crystal  symmetry  system  method  result
hafnium titanium nitride HfTi2N3  I4/mmm, no. 139  -  LDA  density of states within about 0.2 eV of the Fermi energy 0.345 states/eV per atom
fcc La  -  -  LDA  density of states within about 0.2 eV of the Fermi energy 1.834 states/eV per atom; Fermi-surface average of vF 4.524 10⁵ m/s
Heusler YAu2In  Fm-3m, no. 225  -  r2SCAN  density of states within about 0.2 eV of the Fermi energy 0.390 states/eV per atom; Fermi-surface average of vF 8.815 10⁵ m/s
hcp Re  P63/mmc  +2.4% biaxial strain in the (0001) plane, other dimensions held  AM05  density of states within about 0.2 eV of the Fermi energy 0.881 states/eV per atom; direction-averaged Drude plasma frequency 7.236 eV; in-plane Drude plasma frequency 6.662 eV; unscreened plasma frequency along c 8.265 eV; direction-averaged resistivity scaling figure of merit (ρ0λ) 5.939 10⁻¹⁶ Ω m²; ρλ perpendicular to the c-axis 6.898 10⁻¹⁶ Ω m²